DFT-r2SCAN predicts that Cu24 Mo4 Pt1 Se32 Ti3 (Cm, no. 8) has a formation energy of -0.5 eV/atom.